First-principles data

- RhAsS (P213, cubic): an optimally tuned hybrid (PBE-based) optimally tuned α_SR 9.2 %, spatial spread of the Wannier orbital on which the hybrid functional is tuned 1.62 Å²
- Ba2GaSbO6 (Fm-3m, cubic): an optimally tuned hybrid (PBE-based) optimally tuned α_SR 24.8 %, spatial spread of the Wannier orbital on which the hybrid functional is tuned 0.96 Å²
- LiPbOCl (C2/m, monoclinic): an optimally tuned hybrid (PBE-based) optimally tuned α_SR 43.4 %, spatial spread of the Wannier orbital on which the hybrid functional is tuned 1.76 Å²
- CdMoO3(SeO3) (P21, monoclinic): an optimally tuned hybrid (PBE-based) optimally tuned α_SR 21.0 %, spatial spread of the Wannier orbital on which the hybrid functional is tuned 1.13 Å²
- Ba2TiPoO6 (R-3, rhombohedral): an optimally tuned hybrid (PBE-based) optimally tuned α_SR 20.5 %, spatial spread of the Wannier orbital on which the hybrid functional is tuned 1.38 Å²
- LiYTe2 (Fd-3m): an optimally tuned hybrid (PBE-based) optimally tuned α_SR 38.0 %, spatial spread of the Wannier orbital on which the hybrid functional is tuned 3.22 Å²
- cesium gold telluride CsAuTe (Pmma, orthorhombic): an optimally tuned hybrid (PBE-based) optimally tuned α_SR 35.0 %, spatial spread of the Wannier orbital on which the hybrid functional is tuned 3.46 Å²
- CsTcO4 (Pnma): an optimally tuned hybrid (PBE-based) optimally tuned α_SR 25.9 %, spatial spread of the Wannier orbital on which the hybrid functional is tuned 2.98 Å²
- lithium thallium zinc telluride LiTlZn2Te4 (I-42m, tetragonal): an optimally tuned hybrid (PBE-based) optimally tuned α_SR 28.8 %, spatial spread of the Wannier orbital on which the hybrid functional is tuned 7.89 Å²
- ordered BSe0.5S0.5 (R3m, rhombohedral): an optimally tuned hybrid (PBE-based) optimally tuned α_SR 28.0 %, spatial spread of the Wannier orbital on which the hybrid functional is tuned 1.90 Å²
- LuHfSbO6 (P2/c, monoclinic): an optimally tuned hybrid (PBE-based) optimally tuned α_SR 27.3 %, spatial spread of the Wannier orbital on which the hybrid functional is tuned 0.98 Å²
- Sr2(ClO4)4·5H2O (C2, monoclinic): an optimally tuned hybrid (PBE-based) optimally tuned α_SR 37.0 %, spatial spread of the Wannier orbital on which the hybrid functional is tuned 1.43 Å²